Simulation summary

When an O atom (bonded to Ru; one of 3 alike) of intact adsorbed RuO4 on fluorinated monoclinic HfO2(001) surface with 7.6 bridging F atoms per nm² (adsorbed at a surface density of 0.95 × 10¹⁴ per cm²) is calculated with PBEsol ΔSCF on r²SCAN+rVV10 geometries (remark: its lab check passed, but had no case like this; one of several forms of this termination; the surface is metastable, as it has a lower form; less sure, as electrons probably drifted into a level that the hole pulls down), the core-level O 1s binding energy (from the vacuum level of the adsorbate-free surface, calibrated to one measured line) is 538.16 eV and the core-level O 1s binding-energy shift (relative to the substrate's own line) is 1.64 eV.